Calculated properties

Crystal & Space group & Functional & Remark & top zone-centre optical mode [cm-1] \\
\hline
rhombohedral NbZrGeSi & R3m, No. 160 & PET-OMat-S (machine-learned potential) & without LO-TO splitting & 368 \\